Calculations on an In atom (with a share of the trapped electrons; neighbours O at 2.19 and 2.21 Å; nearest metal Zn at 3.09 Å; 3.0 Å from the defect) at interstitial H (charge -1; as a hydroxyl; nearest metals Ga at 2.6 Å, Zn at 2.6 Å, Ga at 2.7 Å, Zn at 2.7 Å and In at 3.0 Å) in a-InGaZnO$_4$ model prepared by cooling at 270 K/ps with DFT (r2SCAN) (remark: such values missed their lab check, which had only other elements; a learned potential made the glass; it may ionize in a larger cell; metals trap two of the electrons, and in HSE06 such forms are almost never as stable as charge +1; includes a lasting rearrangement of the glass; the sign means little, as η is near 1) yield a ¹¹⁵In quadrupole coupling C_Q (eQV_zz/h) of -351 MHz and a quadrupolar asymmetry parameter η$_Q$ of 0.98.